Simulation summary

Calculations on an O atom (bonded to 1 In and 2 Ga; to 2 In and 2 Ga without the defect; 2.75 Å from the defect) at interstitial H (charge +1; as a hydroxyl; nearest metals In at 2.4 Å, In at 2.4 Å, In at 3.0 Å, Ga at 3.1 Å and Ga at 3.1 Å) in a-In-Ga-O (cation ratio In:Ga = 2:1) with r²SCAN (remark: not checked against measurements; a learned potential made the glass; without the cell's charged background, about 0.2 eV higher per unit of positive charge; with the core hole its sign may differ) yield an O 1s BE shift (initial state only) vs. mean O BE of the defect-free film of 0.46 eV and an initial-state O 1s core-level binding energy shift relative to the same atom in the defect-free structure of -0.39 eV.